Simulation summary

Mo [Im-3m, cubic], aluminum as a solute on the (110) face, unreconstructed, with the step along [1-11], on the vicinal (5 4 -1) surface with terraces 11.5 Å wide, one Al per 8.1 Å of step, with Al attached to the step as an adatom / DFT (PBEsol) (remark: converged only to about 0.04 eV) / WF shift vs. the pristine surface 0.03 eV
beta-Si3N4 [P63/m], P on Si's site next to interstitial H, charge +1, spin 1/2, about C1 symmetry, nucleus: N with 3 Si at 1.73 to 1.75 Å, 2.41 Å from the atom with the most spin / hybrid DFT (HSE06) (remark: this charge is never the stable one) / principal component of A(¹⁴N) with the smallest absolute value 2.79 MHz / ¹⁴N principal hyperfine coupling constant (middle by magnitude) 2.81 MHz / ¹⁴N hyperfine A-tensor eigenvalue with the largest absolute value 11.3 MHz / core contribution to A_iso(¹⁴N) -2.59 MHz
amorphous InGaZnO4 (a-InGaZnO4), O atom (bonded to 1 In, 1 Ga and 1 Zn at 1.80 to 2.10 Å), defect-free, quenched sample 8 / HSE06 on r²SCAN geometries (remark: such values missed their lab check; a learned potential made the glass) / ¹⁷O quadrupolar coupling constant C_Q 5.70 MHz
(Ta, N) co-doped rutile TiO2 with 2 Ta replacing Ti and 2 N replacing O in 8 formula units, lowest arrangement found, stress-free, space group P1, the ideal rutile cell's axes a ≤ b / r²SCAN+rVV10 (remark: not checked against measurements; the cell is polar, so this may be a frozen ferroelectric's response; undoped rutile TiO2 comes out much too soft; includes local shifts around the defects) / ionic polarization P_ion (nominal charges) 8.8 μC cm⁻²